compound, symmetry, theory, remark, result
GeRu₂O₇, C2/c, r2SCAN+U, -, calculated band gap 0.95 eV
La₄MgTi₃O₁₂, P-1, a test of r2SCAN+U's magnetic order (no splitting calculated), not an altermagnet, mean altermagnetic splitting in HSE06 0.000 eV
Ru2O2(SO4), Pnma, r2SCAN+rVV10, -, net magnetic moment 0.00 μB per atom
KBa2RuNb2O9, P63/mmc, r2SCAN, -, shear modulus 93 GPa; Young's modulus 235 GPa
Cs₂HgS₂, I4/mmm, r2SCAN+rVV10, -, net magnetic moment 0.00 μB per atom
Zn2BeN2, P63/mmc, HSE06, -, calculated band gap 0.82 eV
ZnGa₂SiS₆, P6₃/mcm, r2SCAN+rVV10, -, net magnetic moment 0.00 μB per atom
Nd₂Tb₄O₈(O₂), P2/m, r2SCAN, -, formation energy -3.53 eV per atom